First-principles data

ZnLuPO in R3̄m, [11̄00] axis strained uniaxially by -1.6% by GGA-PBEsol → E_strained − E_unstrained 2.046 meV per atom, longitudinal stress in uniaxial tension (+) or compression (−) -2.654 GPa
Mg₅S₃SeTe in Imm2, +2.25% [100]/[010] shear strain by r2SCAN+D3(BJ)+SOC → E_strained − E_unstrained 0.475 meV per atom, shear stress τ 0.271 GPa
Al₅AsSb₄ in R3m, -0.8% (0001) biaxial strain by PET-MAD-S 1.6 (machine-learned potential) → E_strained − E_unstrained 1.381 meV per atom, half-trace of the in-plane stress tensor (compression negative) -0.974 GPa
rhombohedral Al4C3 in R-3m, +1.12% shear strain between [1-100] and [0001] by GGA-PBEsol → E_strained − E_unstrained 0.471 meV per atom, shear stress τ 1.182 GPa
Al₃PAs₂ in P3m1, +2.4% biaxial strain parallel to (0001), zero out-of-plane strain by r²SCAN → E_strained − E_unstrained 15.20 meV per atom, half-trace of the in-plane stress tensor (compression negative) 4.381 GPa
Zr2SnPtSe8 in P3m1, +1% biaxial strain in the (0001) plane by r2SCAN+D3(BJ) → E_strained − E_unstrained 2.244 meV per atom, half-trace of the in-plane stress tensor (compression negative) 1.433 GPa
Zn₄RhSc in F4̄3m, [001] axis strained uniaxially by +1.2% by SevenNet-0 (machine-learned potential) → E_strained − E_unstrained 0.191 meV per atom, longitudinal stress in uniaxial tension (+) or compression (−) 0.341 GPa
rhombohedral BiBaO₃ in R3̄, [0001] axis strained uniaxially by +1.6% by GGA-PBEsol → E_strained − E_unstrained 1.578 meV per atom, longitudinal stress in uniaxial tension (+) or compression (−) 1.891 GPa
rock-salt CaO, +1% (110) biaxial strain by BLYP+D3 → E_strained − E_unstrained 2.059 meV per atom, half-trace of the in-plane stress tensor (compression negative) 2.384 GPa
AlInSb₂ in P4̄m2, +2% (001) biaxial strain by PBEsol+SOC → E_strained − E_unstrained 5.175 meV per atom, half-trace of the in-plane stress tensor (compression negative) 1.275 GPa
wurtzite ZnSe, -3% (101̄0) biaxial strain by PET-OMAD-S (machine-learned potential) → E_strained − E_unstrained 14.56 meV per atom, half-trace of the in-plane stress tensor (compression negative) -3.501 GPa
BiIn₂SbSe₄ in P2/m, -0.8% (001) biaxial strain by r²SCAN → E_strained − E_unstrained 0.731 meV per atom, half-trace of the in-plane stress tensor (compression negative) -0.529 GPa